r2SCAN run on V3B2 (vanadium boride) [P4/mbm, no. 127], (100) surface, 5.7 Å thin film finished: density of states N(E) averaged over approximately E_F ± 0.2 eV = 0.822 states/eV per atom
RPBE run on KFe2As2 (potassium iron arsenide) [I4/mmm, no. 139], (101) surface, 7.1 Å thin film finished: density of states N(E) averaged over approximately E_F ± 0.2 eV = 0.747 states/eV per atom, spin polarization near E_F = -54.64 %, largest on-site spin moment = 2.106 μ_B
PBEsol run on Zr2Ir [I4/mcm], (101) surface, 6.4 Å film finished: density of states N(E) averaged over approximately E_F ± 0.2 eV = 1.227 states/eV per atom
PBEsol run on TiNbO4 (titanium niobium oxide) [Pnc2, no. 30], (010) surface, 7.0 Å thin film finished: density of states N(E) averaged over approximately E_F ± 0.2 eV = 0.427 states/eV per atom, largest on-site spin moment = 0.005 μ_B
PBE run on CoNi4Al5 [P4/m], (110) surface, 13.7 Å film finished: density of states N(E) averaged over approximately E_F ± 0.2 eV = 0.552 states/eV per atom, spin polarization near E_F = 3.04 %, largest on-site spin moment = 0.241 μ_B
LDA run on MoP2 (molybdenum phosphide) [C2/m, no. 12], (100) surface, 3.7 Å thin film finished: density of states N(E) averaged over approximately E_F ± 0.2 eV = 0.647 states/eV per atom
PBEsol run on Ru2ZnSi (ruthenium zinc silicide) [P4/mmm, no. 123], (110) surface, 8.2 Å thin film finished: density of states N(E) averaged over approximately E_F ± 0.2 eV = 1.039 states/eV per atom
PBEsol run on pyrite PdSe2 (110), 6.7 Å thin film finished: density of states N(E) averaged over approximately E_F ± 0.2 eV = 0.580 states/eV per atom
PBE+D3(BJ) run on LuNbSe6 [Pm], sheet, 2 layers (remark: doubtful) finished: density of states N(E) averaged over approximately E_F ± 0.2 eV = 0.239 states/eV per atom
SCAN run on intermetallic SrLa [P-6m2, no. 187] finished: density of states N(E) averaged over approximately E_F ± 0.2 eV = 1.567 states/eV per atom, mean magnitude of the group velocity on the Fermi surface = 2.466 10⁵ m/s
rev-vdW-DF2 run on hcp Ag [P63/mmc], (11-20) surface, 5.9 Å film (remark: doubtful) finished: density of states N(E) averaged over approximately E_F ± 0.2 eV = 0.437 states/eV per atom
PBEsol run on NbWB2 [Amm2] finished: density of states N(E) averaged over approximately E_F ± 0.2 eV = 0.364 states/eV per atom, mean magnitude of the group velocity on the Fermi surface = 6.021 10⁵ m/s